DFT results

r²SCAN+SOC run on Au5Ag2 (C2/c), (001) surface, 3.7 Å film finished: DOS near EF (about ±0.2 eV) = 0.354 states/eV per atom
PBEsol run on Zr2Co2Au (P4/mbm, No. 127), (100)-oriented surface, thickness t = 10.4 Å finished: DOS near EF (about ±0.2 eV) = 1.059 states/eV per atom
r²SCAN+SOC run on HfNb2Si2 (P4/mbm, No. 127), (100)-oriented surface, thickness t = 10.2 Å finished: DOS near EF (about ±0.2 eV) = 0.686 states/eV per atom
mBEEF run on ZrPdSb (Pnma, No. 62), (001)-oriented surface, thickness t = 11.9 Å finished: DOS near EF (about ±0.2 eV) = 0.604 states/eV per atom